DFT results

crystal  system  theory  remark  result
gaseous Mo(HCOO)(OH)F2  -  ωB97M-V//ωB97X-D3(BJ)  the singlet is spin-contaminated, so the true gap may be twice this  singlet–triplet energy difference (singlet minus triplet) 35.9 kJ/mol
gaseous NiCp2  -  PBE0-D3(BJ)//ωB97X-D3(BJ)  the singlet is spin-contaminated, so the true gap may be twice this  singlet–triplet energy difference (singlet minus triplet) 39.2 kJ/mol
gaseous Fe(CO)4  -  ωB97M-V//PBE0-D3(BJ)  a ground state's spin is unsure  singlet-state energy minus triplet-state energy 43.4 kJ/mol
gaseous Co(N(CH3)2)(CO)3  -  ωB97M-V//ωB97X-D3(BJ)  a ground state's spin is unsure  singlet–triplet energy difference (singlet minus triplet) 21.5 kJ/mol
gaseous Mo(CH3CH(CH3)O)Cl3  -  r²SCAN-D4//ωB97X-D3(BJ)  the singlet is spin-contaminated, so the true gap may be twice this  singlet–triplet energy difference (singlet minus triplet) 41.1 kJ/mol
gaseous Mo(NH2O)(OH)I2  -  ωB97M-V//ωB97X-D3(BJ)  the singlet is spin-contaminated, so the true gap may be twice this  singlet–triplet energy difference (singlet minus triplet) 34.2 kJ/mol
gaseous Mo(SiHCl2)Cl3  -  PBE0-D3(BJ)//ωB97X-D3(BJ)  the singlet is spin-contaminated, so the true gap may be twice this  singlet–triplet energy difference (singlet minus triplet) 34.9 kJ/mol
gaseous RhHCl4  -  r²SCAN-D4//ωB97X-D3(BJ)  the singlet is spin-contaminated, so the true gap may be twice this; a species has a lower, rearranged form  singlet–triplet energy difference (singlet minus triplet) 5.1 kJ/mol
gaseous Ir(EtCp)(CO)  -  PBE0-D3(BJ)//ωB97X-D3(BJ)  the singlet is spin-contaminated, so the true gap may be twice this; strong spin-orbit coupling is left out  singlet–triplet energy difference (singlet minus triplet) 6.2 kJ/mol
gaseous Mo(C2H5)Cl3  -  PBE0-D3(BJ)//ωB97X-D3(BJ)  the singlet is spin-contaminated, so the true gap may be twice this  singlet–triplet energy difference (singlet minus triplet) 43.7 kJ/mol
gaseous MoI4  -  PW6B95-D3(BJ)//ωB97X-D3(BJ)  the singlet is spin-contaminated, so the true gap may be twice this  singlet–triplet energy difference (singlet minus triplet) 30.6 kJ/mol
gaseous Ni(SiH3)Cl  -  r²SCAN-D4//ωB97X-D3(BJ)  the singlet is spin-contaminated, so the true gap may be twice this  singlet–triplet energy difference (singlet minus triplet) 14.9 kJ/mol
gaseous IrCp(CO)  -  PW6B95-D3(BJ)//ωB97X-D3(BJ)  the singlet is spin-contaminated, so the true gap may be twice this; strong spin-orbit coupling is left out  singlet–triplet energy difference (singlet minus triplet) 6.1 kJ/mol
gaseous RhCl2I  -  PW6B95-D3(BJ)//ωB97X-D3(BJ)  -  singlet–triplet energy difference (singlet minus triplet) 11.7 kJ/mol
gaseous MoF4  -  ωB97M-V//ωB97X-D3(BJ)  the singlet is spin-contaminated, so the true gap may be twice this  singlet–triplet energy difference (singlet minus triplet) 38.1 kJ/mol
gaseous Ni(CH3)Cl  -  ωB97M-V//ωB97X-D3(BJ)  the singlet is spin-contaminated, so the true gap may be twice this  singlet–triplet energy difference (singlet minus triplet) 41.3 kJ/mol
gaseous Co(acac)(CO)2  acac: acetylacetonato  ωB97M(2)//PBE0-D3(BJ)  a ground state's spin is unsure  singlet-state energy minus triplet-state energy -108.4 kJ/mol
gaseous RhOCl(CO)  -  ωB97M-V//ωB97X-D3(BJ)  the singlet is spin-contaminated, so the true gap may be twice this  singlet–triplet energy difference (singlet minus triplet) 29.1 kJ/mol
gaseous Ni(HCOO)Cl  -  PW6B95-D3(BJ)//ωB97X-D3(BJ)  the singlet is spin-contaminated, so the true gap may be twice this  singlet–triplet energy difference (singlet minus triplet) 37.4 kJ/mol
gaseous Ir(MeCp)  -  r²SCAN-D4//ωB97X-D3(BJ)  strong spin-orbit coupling is left out  singlet–triplet energy difference (singlet minus triplet) 26.0 kJ/mol
gaseous RhO(acac)  acac: acetylacetonate  ωB97M-V//ωB97X-D3(BJ)  the singlet is spin-contaminated, so the true gap may be twice this  singlet–triplet energy difference (singlet minus triplet) 28.7 kJ/mol
gaseous W(NH2O)(OH)Cl2  -  PW6B95-D3(BJ)//ωB97X-D3(BJ)  the singlet is spin-contaminated, so the true gap may be twice this; strong spin-orbit coupling is left out  singlet–triplet energy difference (singlet minus triplet) 29.1 kJ/mol
gaseous Co(NH2)(CO)2  -  PW6B95-D3(BJ)//ωB97X-D3(BJ)  the singlet is spin-contaminated, so the true gap may be twice this; a ground state's spin is unsure  singlet–triplet energy difference (singlet minus triplet) 17.5 kJ/mol
gaseous MoH2(SiH3)Cp  -  PW6B95-D3(BJ)//ωB97X-D3(BJ)  -  singlet–triplet energy difference (singlet minus triplet) 10.5 kJ/mol